Pb6SSe3Te2 [P3m1], neutral S-on-Se antisite (site 1 of 3), 48-atom cell by HSE06@PBE → computed largest gap near EF 0.661 eV, computed ε(lowest unoccupied) − ε(highest occupied) 0.661 eV